Simulation summary

With PBEsol + Landauer transport, we obtain for about 10 Å of melt-quenched Ti₃SiN₄ sandwiched between fcc Ir(111) contacts (lowest-E of 3 small samples, bottom → top, close-packed rows ∥, leads aligned) (remark: the same calculation in r2SCAN missed its lab check on sharp joins of pure metals; a learned potential made the glass; the film has at least partly crystallized) a specific resistance of 10.2 fΩ m², a mean electron reflection probability of 95.1 % and a Landauer conductance per area of 0.09364 ×10¹⁵ S/m².
Calculations on the asymmetric 25.9° tilt grain boundary about [111], (-9 16 -7)/(-1 1 0) in fcc Ir with PBEsol + SOC + Landauer transport (remark: the same calculation in r2SCAN missed its lab check) yield a specific resistance of 0.655 fΩ m², a mean electron reflection probability (incident from the (-9 16 -7) grain) of 55.2 %, a mean electron reflection probability (incident from the (-1 1 0) grain) of 56.1 % and a Landauer conductance per area of 0.8490 ×10¹⁵ S/m².
Calculations on the N-terminated rock-salt TaN(111) / C11b MoSi2(110) junction (listed from the bottom up, matched at 7:3 surface cells, strained by up to 2.6%, each crystal's close-packed rows turned from the last one's by 19°) with PBEsol + Landauer transport (remark: the same calculation in r2SCAN missed its lab check on sharp joins of pure metals; an idealized interface; a layer is distorted or partly rebuilt; this functional has a lower form; sensitive to the cell, as the crystal has few channels) yield a specific resistance of 22.0 fΩ m².
With r2SCAN + Landauer transport, we obtain for the Pd3Si-terminated Fe2P-type Pd2Si(0001) / 7 atomic planes of Ta-terminated rock-salt TaN(111) / Pd3Si-terminated Fe2P-type Pd2Si(0001) junction (bottom-to-top order, 1:4:1 commensurate interface supercell (surface cells per layer), max. strain 2.7%, layer-to-layer twist of close-packed rows 9°, then 9°, top and bottom electrodes aligned) (remark: this method missed its lab check on sharp joins of pure metals; an idealized interface; a layer is distorted or partly rebuilt; may not be converged; a lower structure may exist) a specific resistance of 5.06 fΩ m², a mean electron reflection probability of 71.0 % and a Landauer conductance per area of 0.1404 ×10¹⁵ S/m².